First-principles data

[r2SCAN+rVV10] OsAs₂(101) grown on InAs(100): shortest interatomic distance across the interface = 2.35 Å, interfacial dipole shift = -0.420 eV
[r2SCAN+rVV10] Fm-3m NiSi2(110) on C2221 BaNb2O6(010): shortest interatomic distance across the interface = 1.70 Å, interfacial dipole shift = 0.893 eV
[r2SCAN+rVV10 with HSE06 band edges] Pt(111)/InSbS₃(001) interface (remark: this method failed a lab check: a barrier's change between two metals on one substrate): Schottky barrier to the conduction band = 0.851 eV, Schottky barrier to the valence band = 1.30 eV
[r2SCAN+rVV10 with HSE06 band edges] Ti₃InN(110)/Bi₄Si₃O₁₂(110) interface (remark: this method failed a lab check: a barrier's change between two metals on one substrate): Schottky barrier to the conduction band = 1.83 eV, Schottky barrier to the valence band = 3.00 eV
[r2SCAN+rVV10 with HSE06 band edges] BaMg₂P₂(0001)/hexagonal MoS₂(0001), lattice match 2: E_v(film) - E_v(substrate) = 0.874 eV, E_c(film) - E_c(substrate) = 1.18 eV
[r2SCAN meta-GGA] amorphous SiO₂/HfO₂ stack with an oxide layer whose cations are 75% lanthanum and 25% scandium (remark: a learned potential made the glass): Vth change = -0.598 V, increase in total thickness (Δd) = 2.75 Å, E_form per cation w.r.t. crystalline oxide = -0.366 eV
[r2SCAN+rVV10] P-62m SrP(10-10) on R-3m NaHoS2(10-14): work of separation = 1.15 J m-2, shortest interatomic distance across the interface = 2.85 Å, interfacial dipole shift = -0.972 eV
[r2SCAN+rVV10 with HSE06 band edges] MoSeS on SnS: E_c(top layer) - E_c(bottom layer) = -1.20 eV
[r2SCAN+rVV10 with HSE06 band edges] Ca-terminated CaSnO₃(010) with a Cu(111) overlayer: Schottky barrier to the conduction band = 0.748 eV
[a learned potential, on a structure that it relaxed and DFT didn't] Ba₄Cu₂Sc₂O₉ [Fmmm], partner: Ag(001): MLIP work of adhesion W_ad with Ag(001) (MLIP-relaxed structure, no DFT relaxation) = 0.95 J m-2, ratio of work of adhesion to work of cohesion for the interface with Ag(001) (relaxed and evaluated with a machine-learning interatomic potential, without DFT relaxation) = 0.36, interface energy with Ag(001) from a machine-learned potential (structure relaxed with that potential, not DFT) = 1.43 J m-2
[r2SCAN+rVV10 with HSE06 band edges] SrV₂O₆(100)/SrF₂(111), lattice match 2: E_v(film) - E_v(substrate) = -0.599 eV, E_c(film) - E_c(substrate) = -5.46 eV
[r2SCAN+rVV10 with HSE06 band edges] LaLuO₃(001)/NaYS₂(10-14): E_v(film) - E_v(substrate) = -0.957 eV, E_c(film) - E_c(substrate) = 2.42 eV
[r2SCAN+rVV10] Ti₂InN(0001) grown on Nd₂O₂Te(103) (remark: this method failed a lab check: work of separation): work of separation = 2.08 J m-2
[r2SCAN+rVV10] Ni₃Sn₄(100) grown on As(0001), lattice match 2: work of separation = 1.50 J m-2, shortest interatomic distance across the interface = 2.29 Å, contact potential difference = -0.173 eV
[r2SCAN+rVV10] Ti₆O(0001) grown on Ba₅Ta₄O₁₅(0001) (remark: this method failed a lab check: work of separation): work of separation = 1.86 J m-2
[r2SCAN+rVV10] SiTe [R3m]: average volume per atom = 25 Å^3/atom
[r2SCAN+rVV10 with HSE06 band edges] BAs(110)/Ba₂ZrS₄(001): E_v(film) - E_v(substrate) = 1.76 eV, E_c(film) - E_c(substrate) = 2.15 eV
[r2SCAN+rVV10] Si(110) grown on rhombohedral Ga₂O₃(01-12), lattice match 2: work of separation = 2.22 J m-2, shortest interatomic distance across the interface = 1.65 Å, interfacial dipole shift = 1.22 eV
[r2SCAN with HSE06 band edges] In deposited on AlGaAs₂(001) (remark: this method failed a lab check: a barrier's change between two contacts on one III–V crystal; this method failed a lab check: a barrier's change between two nitrides or other such compounds on Si or Ge): Schottky barrier to the conduction band = 1.15 eV, Schottky barrier to the valence band = 0.594 eV
[r2SCAN+rVV10] CuAl₂(101) grown on PrBr₃(10-10): shortest interatomic distance across the interface = 2.62 Å, interfacial dipole shift = 0.410 eV
[r2SCAN+rVV10] Sn(100) grown on monoclinic MoO₂(10-1), lattice match 4: work of separation = 0.720 J m-2, shortest interatomic distance across the interface = 2.17 Å, contact potential difference = -0.626 eV
[r2SCAN+rVV10] hexagonal CdSe(11-20) grown on In₂O₃(100): shortest interatomic distance across the interface = 2.12 Å
[r2SCAN meta-GGA] ZrCuSiAs [P4/nmm], (111) surface: electron work function = 4.3 eV
[a dielectric-dependent hybrid+SOC] interface of LaAlₓY₁₋ₓO₃ (x = 0.75) with Sr₀.₅Pb₀.₅Sn₀.₇₅Ge₀.₂₅O₃, (001) orientation, at the in-plane lattice constant of SrTiO₃: E_v(first layer) - E_v(second layer) = -0.547 eV, calculated energy gap of the first layer = 6.40 eV, calculated energy gap of the second layer = 2.94 eV